SnNiBr6 (#146)
functional: rev-vdW-DF2
magnetic moment per atom: 0.25 μB per atom

Sr2CoWS6 (Fm-3m)
functional: DFT-PBE
magnetic moment per atom: 0.13 μB per atom

ordered Fe3Ge0.5Si0.5 (#123)
functional: PW91
magnetic moment per atom: 1.57 μB per atom

ScBi2FeO6 (R3), -1% biaxial strain in the (0001) plane
functional: PBEsol+U
magnetic moment per atom: 0.50 μB per atom

VSe (Fm-3m), started as R-3m
functional: PW91
remark: not the ground state
magnetic moment per atom: 1.35 μB per atom

FeO (#119)
functional: PBE+U
magnetic moment per atom: 0.00 μB per atom

HfVN2 (P4/mmm)
functional: DFT-PBE
remark: not the ground state
magnetic moment per atom: 0.38 μB per atom

TaFePb2O6 (#225)
functional: DFT-r2SCAN
magnetic moment per atom: 0.50 μB per atom